DFT-r2SCAN run on NaZn2InTe4 [I-42m] finished: formation enthalpy = -0.6 eV atom⁻¹
optB86b-vdW run on pilsenite (Bi4Te3) [R-3m] finished: formation enthalpy = -0.2 eV atom⁻¹
DFT-r2SCAN run on Mo5SiB2 [I4/mcm] finished: formation enthalpy = -0.4 eV atom⁻¹
r²SCAN+rVV10 run on WC-type ZrSe [P-6m2] finished: formation enthalpy = -1.6 eV atom⁻¹